Computed values

| crystal | space group | theory | remark | result |
|---|---|---|---|---|
| SrCuScSeS2 | Cmcm, No. 63 | r²SCAN+SOC | The undoped crystal's own electrons and holes change the coefficient by 10 μV/K or more up to 10¹⁸ per cm³ at 900 K, and the second set's often at heavier doping and lower temperature too. Those values hang on the gap, and on giving electrons and holes the same relaxation time. r2SCAN usually makes a gap too narrow. HSE06 gives these bands a gap of 1.68 eV | intrinsic Seebeck coefficient along the a axis at 600 K -61 μV/K; intrinsic Seebeck coefficient along the a axis at 900 K -107 μV/K; intrinsic Sbb(600 K) -602 μV/K; intrinsic Sbb(900 K) -441 μV/K; Seebeck coefficient Sc of the undoped material at 600 K 409 μV/K; Seebeck coefficient Sc of the undoped material at 900 K 355 μV/K |
| ordered AgGaTe1.5Se0.5 | C2, No. 5 | r²SCAN+SOC | The undoped crystal's own electrons and holes change the coefficient by 10 μV/K or more up to 10¹⁸ per cm³ at 900 K, and the second set's often at heavier doping and lower temperature too. Those values hang on the gap, and on giving electrons and holes the same relaxation time. r2SCAN usually makes a gap too narrow. HSE06 gives these bands a gap of 1.11 eV | intrinsic S(600 K) along the σ_max axis -364 μV/K; intrinsic S(900 K) along the σ_max axis -271 μV/K; undoped Seebeck coefficient along the second-best conducting direction at 600 K -391 μV/K; undoped Seebeck coefficient along the second-best conducting direction at 900 K -252 μV/K; intrinsic thermopower along the third most conductive direction at 600 K -402 μV/K; intrinsic thermopower along the third most conductive direction at 900 K -269 μV/K |
| TeSe4 | Cc, No. 9 | HSE06+SOC | - | intrinsic Seebeck coefficient at 600 K 284 μV/K; intrinsic Seebeck coefficient at 900 K 216 μV/K |
| hafnium titanium nickel antimonide Hf2TiNi4Sb4 | I-42m, No. 121 | r²SCAN+SOC | The undoped crystal's own electrons and holes change the coefficient by 10 μV/K or more up to 10¹⁸ per cm³ at 600 K and up to 10¹⁹ at 900 K, and the second set's often at heavier doping and lower temperature too. Those values hang on the gap, and on giving electrons and holes the same relaxation time. HSE06 gives these bands a gap of 0.73 eV | intrinsic Seebeck coefficient along the a axis at 300 K 681 μV/K; intrinsic Seebeck coefficient along the a axis at 600 K 231 μV/K; intrinsic Seebeck coefficient along the a axis at 900 K 67 μV/K; Seebeck coefficient Sc of the undoped material at 300 K -1274 μV/K; Seebeck coefficient Sc of the undoped material at 600 K -558 μV/K; Seebeck coefficient Sc of the undoped material at 900 K -304 μV/K |
| BaPdAs2 | Cmcm | HSE06+SOC | - | intrinsic Seebeck coefficient at 300 K 0 μV/K; intrinsic Seebeck coefficient at 600 K 2 μV/K; intrinsic Seebeck coefficient at 900 K -1 μV/K |
| FeGeSe | P2_1/c, No. 14 | r²SCAN+SOC | The undoped crystal's own electrons and holes change the coefficient by 10 μV/K or more up to 10²⁰ per cm³ at 600 K and up to 10²⁰ at 900 K, and the second set's often at heavier doping and lower temperature too. Those values, of which some even have their sign reversed, hang on the gap, and on giving electrons and holes the same relaxation time. r2SCAN usually makes a gap too narrow | intrinsic S(300 K) along the σ_max axis -144 μV/K; intrinsic S(600 K) along the σ_max axis -138 μV/K; intrinsic S(900 K) along the σ_max axis -254 μV/K; undoped Seebeck coefficient along the second-best conducting direction at 300 K -686 μV/K; undoped Seebeck coefficient along the second-best conducting direction at 600 K -378 μV/K; undoped Seebeck coefficient along the second-best conducting direction at 900 K -115 μV/K |
| cesium palladium carbide Cs2PdC2 | P-3m1, No. 164 | r²SCAN+SOC | - | intrinsic Seebeck coefficient at 900 K -49 μV/K |
| Y3Ag3SnS8 | R-3m | r²SCAN+SOC | The undoped crystal's own electrons and holes change the coefficient by 10 μV/K or more up to 10¹⁹ per cm³ at 600 K and up to 10²⁰ at 900 K, and the second set's often at heavier doping and lower temperature too. Those values, of which some even have their sign reversed, hang on the gap, and on giving electrons and holes the same relaxation time. r2SCAN usually makes a gap too narrow. HSE06 gives these bands a gap of 1.05 eV | intrinsic Seebeck coefficient at 300 K -96 μV/K; intrinsic Seebeck coefficient at 600 K -48 μV/K; intrinsic Seebeck coefficient at 900 K -39 μV/K |